Simulation summary

Zr5O3 [P-3c1] | r²SCAN | formation energy per atom -2.2 eV/atom
In2CuGeO6 [Pnma] | r²SCAN | density ρ 5.91 g/cc | energy above the lowest-energy combination of other phases 149 meV per atom | crystal binding energy relative to isolated atoms 4.44 eV/atom